[r2SCAN + T-matrix and Boltzmann transport] α-Al₂O₃ in R3̄c, no. 167, Na interstitial (Naᵢ), charge +1, no free-carrier scattering, averaged over directions (remark: this method missed its lab check on dopants that give free carriers; the defect's scattering is probably a little low): threshold defect concentration (lowering the lattice thermal conductivity at 300 K by 10%) = 6.6e+19 cm⁻³